First-principles data

## monoclinic hafnium dioxide, nearest-neighbor v_{Hf}–Si_{Hf} pair
HSE06 hybrid DFT results
remark: the host may rearrange around Si_Hf–v_Hf(0); Si_Hf–v_Hf can rearrange into a lower defect; shallow levels aren't counted
most positive stable net charge: 0 e

## elemental silicon, nearest-neighbor Siᵢ–Al_{Si} pair
HSE06 hybrid DFT results
remark: Al_Si–Si_i(+2) has rearranged away from the named sites; shallow levels aren't counted
most positive stable net charge: 2 e

## gallium(III) nitride, nearest-neighbor S_{N}–As_{N} pair
HSE06 hybrid DFT results
remark: shallow levels aren't counted
most positive stable net charge: 2 e
lowest stable net charge: 1 e

## 4H-carborundum (space group P6₃mc), nearest-neighbor Oᵢ–Cᵢ pair
HSE06 hybrid DFT results
remark: shallow levels aren't counted
most positive stable net charge: 2 e
lowest stable net charge: -2 e

## monoclinic zirconium oxide (space group P2₁/c), nearest-neighbor Fᵢ–Sr_{Zr} pair
HSE06 hybrid DFT results
remark: Sr_Zr–F_i(0) can rearrange into a lower defect; the host may rearrange around Sr_Zr–F_i(0); Sr_Zr–F_i can rearrange into a lower defect; shallow levels aren't counted
most positive stable net charge: 0 e

## 2H-WS2 (space group P63/mmc), vacancy of S next to interstitial H
HSE06 hybrid DFT results
remark: shallow levels aren't counted
most positive stable net charge: 1 e
lowest stable net charge: -1 e